Calculated properties

- α-cristobalite SiO2(101) with 4.9 single silanols per nm², band of the bend of CH bonded to two C and Ir (the 6th highest in wavenumber of 8 such; one mode per cell) at the reacting site after the step O-H* + Ir(EtCp)(cod) → O-Ir(cod)* + EtCpH (cod = 1,5-cyclooctadiene), 1.6 nm² cell: r2SCAN+rVV10 (remark: such values missed their lab check in r2SCAN+rVV10; the product may have lower forms) harmonic vibrational wavenumber ν̃ 944 cm⁻¹
- GaN, (Ge$_{\mathrm{Ga}}$–Mg$_{\mathrm{Ga}}$) defect complex, charge 0, C1 symmetry, local vibrational mode: the 2nd highest of 4, in a phonon gap: r²SCAN (remark: its lab check passed, but had no case like this) ω$_{harm}$ 378 cm⁻¹, harmonic mode frequency ω (defect Mg as ²⁶Mg instead of ²⁴Mg) 372 cm⁻¹
- bare Mo(110), band of the C-H stretch of CH3 bonded to Al and Mo (the higher in wavenumber of 2 such; one mode per cell) at the reacting site after the step AlMe3 → AlMe2* + Me*, 1.1 nm² cell: rev-vdW-DF2 (remark: such values missed their lab check in r2SCAN+rVV10; the product may have lower forms) harmonic vibrational wavenumber ν̃ 2930 cm⁻¹
- clean Si$_{0.25}$Ge$_{0.75}$(001) (2 × 1), band of the wag of AsH2 bonded to Si (one mode per cell) at the reacting site after the step AsH3(g) → AsH2* + H* (at the two atoms of one dimer (bare Si and bare Si)), A$_{cell}$ = 2.5 nm²: rev-vdW-DF2 (remark: the product may have lower forms) harmonic vibrational wavenumber ν̃ 571 cm⁻¹
- cubic Y$_2$O$_3$, (Hf$_{\mathrm{Y}}$–H$_{\mathrm{i}}$) defect complex, charge -1, C1 symmetry, local vibrational mode: the highest of 3: r²SCAN ω$_{harm}$ 1174 cm⁻¹, ω$_{harm}$ (defect H → D) 841 cm⁻¹
- hydroxylated m-HfO$_2$($\bar{1}$11) (2.3 terminal OH and 2.3 μ-OH per nm²), band of the Si-H stretch of SiH bonded to Hf and two O (one mode per cell) at the reacting site after the step O-H* + SiH3(NSi2H6) → O-SiH3* + disilazane, A$_{cell}$ = 1.3 nm²: rev-vdW-DF2 (remark: such values missed their lab check in r2SCAN+rVV10; the product may have lower forms) harmonic vibrational wavenumber ν̃ 2120 cm⁻¹
- zinc-blende InP (space group F-43m), N on P's site next to a vacancy of P, charge -1, C1 symmetry, local vibrational mode: the 3rd highest of 3: PBEsol at r2SCAN's lattice vibrational wavenumber in the harmonic approximation using a cell with 64 sites and a single k point 364 cm⁻¹
- β-Si$_3$N$_4$(0001) covered with NH$_2$ (6.0 nm⁻²) and NH (6.0 nm⁻²), band of the symmetric Ru-C stretch of C bonded to O and Ru (one mode per cell) at the reacting site after the step Ru(chd)(CO)3 → Ru(chd)(CO)2* + CO (chd = 1,3-cyclohexadiene), A$_{cell}$ = 1.5 nm²: rev-vdW-DF2 (remark: such values missed their lab check in r2SCAN+rVV10; the product may have lower forms; less sure, as it couples to atoms that were held) harmonic vibrational wavenumber ν̃ 484 cm⁻¹
- bare ruthenium (0001) substrate, band of the umbrella of CH3 bonded to O (one mode per cell) at the reacting site before the step OMe* → O* + CH3* (earlier: OMe is adsorbed alone), A$_{cell}$ = 1.0 nm²: r2SCAN+rVV10 (remark: such values missed their lab check in r2SCAN+rVV10) harmonic vibrational wavenumber ν̃ 1441 cm⁻¹, harmonic frequency with H replaced by D 1085 cm⁻¹
- a-InGaZnO$_4$ with 6.9 surface OH sites per nm², band of the symmetric Si-O stretch of O bonded to C and Si (mixed with the O-C stretch of CH2 bonded to C and O; Ga-O stretch of O bonded to Ga and Si; one mode per cell) at the reacting site after the step O-H* + Si(OEt)4 → O-Si(OEt)3* + EtOH, A$_{cell}$ = 1.2 nm²: GGA-PBEsol (remark: such values missed their lab check in r2SCAN+rVV10; one small patch, and a learned potential made the glass; the product may have lower forms) harmonic vibrational wavenumber ν̃ 685 cm⁻¹
- rhombohedral LaAlO$_3$, (Hf$_{\mathrm{Al}}$–H$_{\mathrm{i}}$) defect complex, charge 0, C1 symmetry, further mode above the host's phonon bands: the only one, largest on an O with 1 Al, 1 Hf and 3 La as neighbours: r²SCAN ω$_{harm}$ 843 cm⁻¹
- surface-hydroxylated α-Al$_2$O$_3$(0001) with bridge-bonded OH at an areal density of 15.3 nm⁻², band of the O-H stretch of hydrogen-bonded OH bonded to two Al (one mode per cell) at the reacting site after the step O-H* + SiH3(NSi2H6) → O-SiH3* + disilazane, A$_{cell}$ = 1.4 nm²: r2SCAN+rVV10 (remark: such values missed their lab check in r2SCAN+rVV10; the product may have lower forms) harmonic vibrational wavenumber ν̃ 3776 cm⁻¹, harmonic frequency with H replaced by D 2749 cm⁻¹
- Ir(111)-(2×2)-O (fcc hollow, 1/4 ML), band of the Ru-C stretch of CH bonded to two C and Ru (mixed with the skeletal bend at CH bonded to two C and Ru; one mode per cell) at the reacting site after the step RuCp2 → Ru(C5H5)* + C5H5*, A$_{cell}$ = 1.0 nm²: rev-vdW-DF2 (remark: such values missed their lab check in r2SCAN+rVV10; the product may have lower forms) harmonic vibrational wavenumber ν̃ 377 cm⁻¹